NbRu2Al (Fm-3m), silver replacing aluminum (AgAl), 1 in 8 / DFT-r2SCAN / density of states within about 0.4 eV of the Fermi level 0.360 states/eV per atom
AgCu2 (C2/m) / HSE12s / density of states within about 0.4 eV of the Fermi level 0.240 states/eV per atom
Sc2S (P63mc), neutral scandium vacancy defect (VSc) (site 1 of 2), 24-atom cell / DFT (LDA) / density of states within about 0.4 eV of the Fermi level 0.946 states/eV per atom
Nb6WZn (I4/mmm), gallium replacing zinc (GaZn), 1 in 4 / DFT-HSE06 / density of states within about 0.4 eV of the Fermi level 0.828 states/eV per atom
Sc4PdCu2Ga (R-3m) / HISS / density of states within about 0.4 eV of the Fermi level 0.491 states/eV per atom
δ-Pd2Al3 (P-3m1), Zr substituting for Al (6-fold site), 3.7% Zr / MVS / density of states within about 0.4 eV of the Fermi level 0.235 states/eV per atom
Ti3Sn (Pm-3m), manganese replacing titanium (MnTi), 1 in 24 / r²SCAN+rVV10 (remark: doubtful: the cells may be in different spin or electronic states, so their differences needn't come from the stated change) / density of states within about 0.4 eV of the Fermi level 1.013 states/eV per atom / spin polarisation near the Fermi level 0.20 % / net spin moment of the cell 2.229 μB
layered LiMoO2 (R-3m), neutral lithium vacancy defect (VLi), 28-atom cell / TM (remark: doubtful: a reported test of magnetic order or of stability may not show what is said of it) / density of states within about 0.4 eV of the Fermi level 0.340 states/eV per atom
Mg2Y3In (P-3m1), cadmium replacing indium (CdIn), 16.7% Cd / r²SCAN+SOC / density of states within about 0.4 eV of the Fermi level 0.793 states/eV per atom
CaIn2 (P63/mmc) / DFT (LDA) / density of states within about 0.4 eV of the Fermi level 0.169 states/eV per atom
Mo3ReS6Te2 (Pmm2), neutral sulfur vacancy defect (VS) (site 3 of 3), 24-atom cell / HSE06+D3(BJ) / density of states within about 0.4 eV of the Fermi level 0.270 states/eV per atom
TiBr2I (Cmcm), nickel replacing titanium (NiTi), 1 in 8 / rVV10 (remark: doubtful: the cells may be in different spin or electronic states, so their differences needn't come from the stated change) / density of states within about 0.4 eV of the Fermi level 0.855 states/eV per atom / spin polarisation near the Fermi level -7.39 % / net spin moment of the cell 1.764 μB
Hf3Ta2Ga3 (P-31m) / TM / density of states within about 0.4 eV of the Fermi level 0.540 states/eV per atom
MoPd12Au3 (P4/mmm), neutral palladium vacancy defect (VPd) (site 5 of 5), 32-atom cell / DFT-r2SCAN / density of states within about 0.4 eV of the Fermi level 1.025 states/eV per atom
Y2Zn4GaAl3 (P-4m2) / DFT-PBEsol / density of states within about 0.4 eV of the Fermi level 0.273 states/eV per atom
Ge4Si5C3 (P3m1), neutral carbon vacancy defect (VC) (site 2 of 3), 36-atom cell / GFN1-xTB (tight binding) / density of states within about 0.4 eV of the Fermi level 0.264 states/eV per atom